Q: What does LAK on r2SCAN geometries give for an O atom (bonded to 2 In, 1 Ga and 1 Zn; 2.54 Å from the defect) at an O vacancy holding one H (charge +1; as H on metal; the missing O was bonded to 3 In and 1 Ga; nearest metals Ga at 1.7 Å, In at 2.4 Å, In at 2.4 Å, In at 2.8 Å and Zn at 3.5 Å) in In-Ga-Zn oxide (amorphous, 5:1:6 metal atomic ratio) (remark: such values missed their lab check; a learned potential made the glass)?
A: The ¹⁷O quadrupole coupling C_Q (eQV_zz/h) is 2.68 MHz.